DFT results

Crystal & Case & Functional & Remark & A_iso(¹⁷⁷Hf) [MHz] & ¹⁷⁷Hf anisotropic hyperfine parameter b (A∥ = a + 2b) [MHz] \\
\hline
baddeleyite-type HfO₂ & Zr_Hf-V_O associate, charge -1, spin 1/2, on the O site with 4 Hf at a mean 2.20 Å, about C1 symmetry, nucleus: Hf with 7 O at 2.05 to 2.26 Å, 3.41 Å from the atom with the most spin & HSE06 & hardly checked against measurements for such a metal; the orbital term is left out, and may be large; the isotropic part lacks core polarization & 7.76 & -0.19 \\